Computed values

[DFT (LDA)] Ruddlesden-Popper Ca4Ti3O10, stress-free (remark: not checked against measurements; the Ruddlesden-Popper cell can't hold tilts that may lower it): energy relative to 3 perovskite CaTiO3 + 1 rock-salt CaO = 161.5 meV per formula unit